Calculated properties

r²SCAN run on a-InGaZnO₄ (cooling rate 270 K/ps), Zn atom (bonded to 4 O; 3.18 Å from the defect) at interstitial H (charge -1; as a hydroxyl; nearest metals Ga at 2.3 Å, Ga at 2.3 Å, Zn at 2.4 Å, Zn at 2.5 Å and In at 3.2 Å) (remark: not checked against measurements; a learned potential made the glass; metals trap two of the electrons, and in HSE06 such forms are almost never as stable as charge +1; includes a lasting rearrangement of the glass; without the cell's charged background, about 0.2 eV higher per unit of positive charge; with the core hole its sign may differ) finished: initial-state Zn 1s core-level binding energy shift relative to the Zn average in the defect-free film = -0.20 eV, ΔEB(Zn 1s, initial state) with respect to the same site in the defect-free cell = -0.74 eV